DFT results

[M08-SO] GaAl5P6 (P-4m2): calculated VBM–CBM gap = 4.0 eV
[GW (G0W0 from HSE06)] SrPdF6 (No. 148): calculated VBM–CBM gap = 7.0 eV
[DFT (PBEsol)] TaNbRu (Fmmm): calculated VBM–CBM gap = 0.0 eV
[DD-RSH-CAM] AlRhF6 (No. 148): calculated VBM–CBM gap = 8.0 eV
[BLYP] Cu2Al (No. 225): calculated VBM–CBM gap = 0.0 eV
[HSE06 hybrid DFT] Mg3ZnO4 (I-42m): calculated VBM–CBM gap = 4.4 eV
[evGW0@r2SCAN] beta-Ge3N4 (No. 176): calculated VBM–CBM gap = 4.3 eV
[HSE06 hybrid DFT] Rh2In3 (P-3m1), at 16 GPa: calculated VBM–CBM gap = 0.0 eV
[HSE06 hybrid DFT] NiAs-type AuSn, +3% [1-100] uniaxial strain: calculated VBM–CBM gap = 0.0 eV; vs measured: unstrained AuSn (B8_1, P63/mmc): band gap 0 eV (a metal, no gap)
[r2SCAN+SOC] Zn4SSe2Te (No. 160): calculated VBM–CBM gap = 0.6 eV
[DFT-LDA] LiBiCl6 (No. 149) (remark: doubtful: the gap is so narrow that the bands may be crossed or inverted): calculated VBM–CBM gap = 0.1 eV
[vdW-DF-cx] PtHgS2 (No. 156) (remark: doubtful: it relaxed to a cell whose proportions differ from the given one's by over 8%): calculated VBM–CBM gap = 0.4 eV